Calculated properties

compound, case, method, remark, most stable defect charge state with the Fermi energy at the amorphous In2O3 valence-band edge [e], stable charge state at the CBM of amorphous In2O3 [e]
an In vacancy with added H near the interface of amorphous HfO2 on amorphous In2O3, 0.8 Å into the amorphous In2O3 from interface 1, r2SCAN, one site in one model; shallow levels aren't counted, 2, -2